First-principles data

With LAK ΔSCF on r2SCAN geometries, we obtain for a Hf atom (bonded to 5 O at 2.02 to 2.19 Å, 1 F at 2.24 Å and 1 N at 2.70 Å; bonded to the added F; 2.7 Å into the amorphous HfO2 from the electrode's outer plane) at interstitial F (1.7 Å into the amorphous HfO2 from the electrode's outer plane) in a stack of a-HfO₂ between two TiN(001) contacts (remark: atoms' shifts narrowly missed their lab check; one small model of the interface; the stack has a lower, rebuilt form; includes a wider rearrangement of the stack; atoms move off their sites; a final state screened by an electron from the metal, up to 1 eV under the poorly screened one; the oxide's binding energies are probably too high) an offset of the solid's Fermi-referenced Hf 4f binding energy from the vacuum-referenced Hf 4f ionization energy of gaseous HfF₄ of -7.62 eV.